Simulation summary

crystal	system	functional	remark	standard deviation over samples of the lowest formation energy plus long-range migration barrier, charge +2 [eV]
vacant O site in low-density amorphous InGaZnO4 (mass density 4.75 g/cm³)	Fermi level at the conduction band minimum, against ½O2	r2SCAN	a learned potential made the glass; not checked against measurements	0.19